First-principles data

BaLa2In2O7 (P42/mnm) was studied in r2SCAN shifted to the HSE06 gap, where its direct-transition absorption onset at α = 1 × 10⁴ cm⁻¹ equals 4.61 eV, its theoretical excess of the optical onset over the energy gap equals 0.53 eV, its direct-transition absorption onset at α = 10 × 10⁴ cm⁻¹ equals 5.18 eV, its direct contribution to the absorption coefficient at 589 nm equals 0.00 per μm and its photovoltaic efficiency limit of a 0.5 μm film from direct optical transitions equals 0.0 %.